Simulation summary

1. methylated a-SiO2 slab modeling SiOCH, bearing 2.8 Si-CH3 groups and 1.4 OH groups per nm², bis(ethylcyclopentadienyl)ruthenium adsorbed on a full inhibitor layer of tris(dimethylamino)(methyl)silane (bound by SiMe(NMe2)3 + H* → SiC5H15N2* + C2H7N; 0.7 per nm²), 1.45 nm² surface unit cell: transition-state theory on optB88-vdW//r2SCAN+rVV10 (remark: not checked against measurements; one patch of a glass that a learned potential made; the slab may have a lower form; with estimated vibrations) activation energy for molecular desorption from the Arrhenius equation at 250 °C 0.81 eV, base-10 logarithm of the rate constant for desorption of the intact molecule in s⁻¹ at 150 °C 8.6, base-10 logarithm of the rate constant for desorption of the intact molecule in s⁻¹ at 250 °C 10.5, base-10 logarithm of the rate constant for desorption of the intact molecule in s⁻¹ at 350 °C 11.7